one-shot HSE06 on r²SCAN+rVV10 orbitals and geometries predicts that a vacuum-separated HfO2 (-111) slab containing 6 cation layers and constructed from the monoclinic structure (space group P21/c) (with 2 H2O taken up on each face, doped with 1 Si for Hf per 44 Å² cell, dopants in the outermost cation layer) (remark: not checked against measurements; includes a lasting rearrangement of the host) has a solution energy with α-cristobalite consumed and monoclinic HfO2 released of 0.980 eV per Si.